First-principles data

F2 adsorbed on GaN(0001), with OH on three in four of the top Ga atoms and H2O on the rest, coverage 0.95 per nm², reacted: split into 2 × F (on Ga), 1 F-F bond opened / rev-vdW-DF2//r²SCAN+rVV10 (remark: not checked against measurements; the slab has an unscreened polarization field; the surface is metastable, as it has a lower form; other products may be lower) / reactive adsorption energy relative to the gas-phase molecule (negative = exothermic) -2.66 eV
amorphous indium gallium zinc oxide with an atomic ratio of In:Ga:Zn = 2:1:3, Zn atom (with a share of the trapped electrons; neighbours O at 2.01, 2.05 and 2.09 Å; nearest metal In at 2.77 Å; 3.52 Å from the defect) at interstitial H (charge -1; as a hydroxyl; nearest metals Zn at 2.5 Å, In at 2.5 Å, Zn at 2.5 Å, Zn at 2.6 Å and In at 2.7 Å) / DFT (r2SCAN) (remark: not checked against measurements; a learned potential made the glass; it may ionize in a larger cell; metals trap two of the electrons, and in HSE06 such forms are almost never as stable as charge +1; without the cell's charged background, about 0.2 eV higher per unit of positive charge; with the core hole its sign may differ) / initial-state zinc 1s core-electron binding energy minus its mean value in the film without defects 0.38 eV / Zn 1s BE shift (initial state only, same atom, defective minus pristine) 0.33 eV
a 6-atom Re cluster on monolayer MoTe2, unreacted with the surface / DFT (PBEsol) (remark: the same calculation in r2SCAN+rVV10 missed its lab check; rests on an intact structure that is metastable against reacting with the surface) / ΔE(upright or heaped − flat-lying) -3.48 eV
surface reaction Si3H8_ad → SiH3SiHSiH3_ad + H_ad on Si-terminated Mo3Si(110) in the presence of 8.9 coadsorbed Cl per nm², 1.35 nm² surface supercell / r²SCAN+rVV10//rev-vdW-DF2 (remark: the same calculation in rev-vdW-DF2 missed its lab check on clean surfaces' barriers; the layer rearranges into a higher form than its reference, and a lower one may exist; the saddle has no imaginary mode on a rigid slab; the barrier may be too low, as DFT didn't follow the whole path; the saddle is mainly another motion than the bond's breaking) / E_a,rev (from separately adsorbed products) 2.09 eV
CH3C(O)O* dissociation to CH3CO* + O* at the (111) surface of platinum / harmonic transition-state theory on rev-vdW-DF2 (remark: this method missed its lab check on barriers) / log10 of the forward rate constant in s⁻¹ at 200 °C -3.0 / log10 of the forward rate constant in s⁻¹ at 300 °C -0.4 / log10 of the forward rate constant in s⁻¹ at 400 °C 1.5 / lg(k_rev/s⁻¹) at 300 °C, site-normalised, unit coverages 5.1
Ga-Zn-O in the amorphous phase (Ga:Zn at. ratio 5:1), O atom (neighbours Ga at 1.87 Å (which has 4 O), Ga at 1.89 Å (4 O), Ga at 2.03 Å (5 O), Zn at 2.49 Å (5 O)), defect-free, melt-quenched sample 8, broadened by 1 eV, energy scale aligned to the experimental peak of ZnO / LAK with a full core hole on r²SCAN geometries (remark: such values missed their lab check; a learned potential made the glass) / leading-edge position of the O K-edge XAS at σ_abs = 0.25 Mb 532.68 eV / intensity-weighted mean energy of the O K-edge absorption (528–548 eV) 538.87 eV / O K-edge XANES peak energy (peak 1 of 3) 534.4 eV / hν at the 2nd of 3 O K-edge absorption maxima 538.6 eV / O K-edge photoabsorption peak location (no. 3 of 3) 546.9 eV
OH-terminated m-ZrO2(001) (7.5 bridging OH nm⁻²), surface Zr atom (bonded to 6 O, and to N of the adsorbate; 1.0 Å below the adsorbate-free surface's top heavy atom) beside the adsorbed product of the step O-H* + Zr(NMe2)4 → O-Zr(NMe2)3* + HNMe2, coverage = 0.93/nm2 / PBEsol ΔSCF on r²SCAN+rVV10 geometries (remark: its lab check passed, but had no case like this; the product may have lower forms; less sure for a transition metal in a compound) / ΔE_B(Zr 3d5/2) relative to the substrate line -0.14 eV
amorphous In-Ga-Zn oxide (In:Ga:Zn = 2:1:1), Ga atom (bonded to 4 O; 3.23 Å from the defect) at interstitial H (charge +1; as a hydroxyl; nearest metals Zn at 2.5 Å, In at 2.5 Å, Ga at 2.7 Å, In at 2.7 Å and In at 2.9 Å) / DFT (r2SCAN) (remark: not checked against measurements; a learned potential made the glass; includes a lasting rearrangement of the glass; without the cell's charged background, about 0.2 eV higher per unit of positive charge; with the core hole its sign may differ) / initial-state gallium 1s core-electron binding energy minus its mean value in the film without defects -0.63 eV / Ga 1s BE shift (initial state only, same atom, defective minus pristine) -0.15 eV
a single Ni adatom on Ir(111) under 3% of biaxial tension / transition-state theory on RPBE with r²SCAN+rVV10's prefactor (remark: not checked against measurements) / jump rate per path along the easiest diffusion direction at 25 °C 1.4e+07 s⁻¹ / jump rate per path along the easiest diffusion direction at 100 °C 1.7e+08 s⁻¹ / jump rate per path along the easiest diffusion direction at 250 °C 3.1e+09 s⁻¹ / jump rate per path along the easiest diffusion direction at 400 °C 1.5e+10 s⁻¹
amorphous indium gallium zinc oxide with an atomic ratio of In:Ga:Zn = 1:4:1, O atom (bonded to 1 In, 1 Ga and 1 Zn at 1.79 to 2.09 Å), sample 5, generated by quenching, no defect introduced / r²SCAN with semicore states (remark: such values missed their lab check; a learned potential made the glass) / electric quadrupole coupling constant C_Q of the O-17 nucleus 3.76 MHz
wurtzite AlN with Ga on 4.17% of the cation sites and Lu on 4.17% of the cation sites, stress-free, one quasi-random Al44Ga2Lu2N48 cell, uniform polarization reversal through the layered hexagonal structure / r²SCAN+rVV10 / volume per cation at the transition state 20.11 Å^3 / lattice parameter ratio c/a of the transition-state structure 1.294 / calculated band gap (at the transition state) 3.54 eV
an extra C atom in amorphous Ti35Al15N50, in one cell, at the highest saddle of the easiest endless path, with nearby atoms N 1.41, N 1.41, Ti 2.08, Ti 2.24, Ti 2.51 Å away, without zero-point energy / RPBE on rescaled r²SCAN geometries (remark: not checked against measurements; the glass itself settled at a saddle, which makes this unsure; for H in metallic glasses such barriers are mostly above the measured ones; a learned potential made the glass) / permeation activation energy per atom relative to diamond 2.61 eV
TiB2 (titanium diboride) in P6/mmm, Ta diffusing by the vacancy mechanism, substitutional on the Ti site, paired with V_Ti / optB86b-vdW on r²SCAN geometries (remark: not checked against measurements; may not be converged with the cell's size) / impurity–vacancy binding energy (positive if attractive) 0.28 eV
TiO2(110) (rutile, clean surface), C atom (in C2H6N; bonded to 3 H and N; one of 2 alike) of the adsorbed product of the step Hf(NMe2)4 → Hf(NMe2)3* + NMe2*, coverage = 0.87/nm2 / HSE06 ΔSCF on r²SCAN+rVV10 geometries (remark: not checked against measurements; the product may have lower forms) / C 1s binding-energy shift relative to gas-phase Hf(NMe2)4 (C bonded to 3 H and N), averaged over 8 atoms of this kind 0.32 eV
gaseous GeFBr3, name: tribromofluorogermane / binary-encounter-Bethe (BEB) theory on G0W0 levels//ωB97X-D3(BJ) (remark: not checked against measurements) / electron ionization (EI) cross-section peak energy 68 eV
In-Zn-O in the amorphous phase (In:Zn at. ratio 1:1), H atom (of a hydroxyl; nearest O at 0.980 and 1.84 Å; its O has Zn at 2.03 Å (which has 4 O), In at 2.22 Å (6 O), In at 2.41 Å (5 O)) at interstitial H (charge +1; as a hydroxyl; nearest metals In at 2.4 Å, Zn at 2.4 Å, In at 2.7 Å, Zn at 2.7 Å and In at 2.7 Å) / LAK on r²SCAN geometries (remark: such values missed their lab check, which had only other elements; a learned potential made the glass) / quadrupolar coupling C_Q(²H) 0.251 MHz / EFG asymmetry parameter η 0.04
C (carbon) in Fd-3m, N–N complex (N_C–N_C), charge +1, spin 1/2, about D3d symmetry, nucleus: C with 4 C at 1.53 to 1.54 Å, 3.74 Å from the atom with the most spin, mean of 6 alike / PBEsol on HSE06 geometries / isotropic ¹³C hyperfine coupling constant 4.71 MHz / dipolar ¹³C hyperfine coupling constant T (A∥ = a_iso + 2T) 0.73 MHz / net spin within the atom's Voronoi cell 0.005 electrons
amorphous indium gallium zinc oxide with an atomic ratio of In:Ga:Zn = 3:1:2, O atom (neighbours Zn at 1.95 Å (which has 4 O), In at 2.13 Å (5 O), In at 2.16 Å (5 O), In at 2.17 Å (6 O); 2.59 Å from the defect) at an O vacancy (charge 0; the missing O was bonded to 4 In; nearest metals In at 2.0 Å, In at 2.1 Å, In at 2.2 Å, In at 2.6 Å and Ga at 3.5 Å) / HSE06 ΔSCF on r²SCAN geometries (remark: not checked against measurements; a learned potential made the glass; includes a lasting rearrangement of the glass) / O 1s core-level shift (CLS) from the mean O binding energy in the pristine film 0.05 eV
cubic indium(III) oxide, interstitial N atom (N_i), spin state with total moment 1 μB for defect charge +4 and 0 μB for defect charge +3, metastable form of the defect at charge +3 / HISS (remark: the same atoms are lower as another defect; the host also self-traps holes; such barriers missed their lab check, and real ones can be far lower) / classical thermal barrier for hole capture from the 1D configuration-coordinate model, starting charge state +3 0.13 eV / Marcus barrier for hole capture in charge state +3 0.13 eV
the reaction Ni(acac)2* → Ni(acac)* + acac* on Al/Ni-terminated NiAl(110) precovered with 11.0 H per nm², 1.64 nm² cell, acac: acetylacetonate / optB88-vdW//rev-vdW-DF2 (remark: the same calculation in rev-vdW-DF2 missed its lab check on clean surfaces' barriers; the saddle has no imaginary mode on a rigid slab; DFT didn't follow the whole path; the saddle is mainly another motion than the bond's breaking; the clean surface's value is doubtful; it binds differently on the clean surface) / coverage-induced shift of the transition-state energy from its clean-surface value, both relative to the gas phase 0.12 eV
GaAs (F-43m) with Sn on 3.12% of the As sites (6.9×10²⁰ cm⁻³), periodic array of neutral dopants, at the undoped r2SCAN lattice, no spin-orbit coupling / TASK on r²SCAN geometries (remark: not checked against measurements) / Bloch spectral weight of the unfolded band at the Fermi level E_F 64 % / Sn character of the band at the Fermi surface 16 % / host band weight on the substitution site before doping (at the Fermi surface) 2.3 %
reaction Mo(N(CH3)2)4(NH)* + H* → Mo(N(CH3)2)3(NH)* + HN(CH3)2* on Mo/N-terminated β-Mo2N(001) / harmonic transition-state theory on rev-vdW-DF2 (remark: this method missed its lab check on barriers) / 200 °C forward rate constant per site at unit coverages, log10(k/s⁻¹) -0.5 / 300 °C forward rate constant per site at unit coverages, log10(k/s⁻¹) 2.0 / 400 °C forward rate constant per site at unit coverages, log10(k/s⁻¹) 3.7 / lg(k_rev/s⁻¹) at 300 °C, site-normalised, unit coverages -5.9
V2N in P-31m, Zn migration by the vacancy mechanism, on V's site, paired with a vacancy of V, rich limits set by the pure elements or spontaneous vacancies, ignoring other compounds / optB86b-vdW on r²SCAN geometries (remark: the same calculation in r2SCAN missed its lab check; a structure wasn't relaxed in its final electronic state; diffusion in real samples may be far faster) / activation energy of diffusion with equilibrium vacancies, V-rich 5.32 eV / activation energy of diffusion with equilibrium vacancies, N-rich 3.67 eV
the aqueous oxidation of the Ge-H bond of Ge(GeH3)(OH)2-H (a cluster model of germanium) by H2O2, 3 further explicit waters, etchant at 1 mol/L, multistep oxidation / ωB97M-V/SMD//B3LYP-D4 (remark: this method missed its lab check; ωB97M-V's barriers for Ge and SiGe are far above those from measured etch rates) / gas-phase electronic contribution to the activation free energy at 25 °C 22.4 kJ mol⁻¹ / implicit-solvent correction to the activation free energy at 25 °C 68.7 kJ mol⁻¹ / zero-point correction to the Gibbs free energy barrier at 25 °C 0.9 kJ mol⁻¹ / thermal enthalpy contribution to the Gibbs free energy of activation at 25 °C -1.8 kJ mol⁻¹ / entropic contribution (−TΔS‡) to the Gibbs free energy of activation at 25 °C 55.8 kJ mol⁻¹